With r2SCAN, we obtain for the (110) surface of CoCu2Ga2 (I4/mmm) a surface energy γ of 1.2 J m-2.

Calculations on ScWB₄ (Cmmm) with r2SCAN yield a calculated energy gap of 0.0 eV.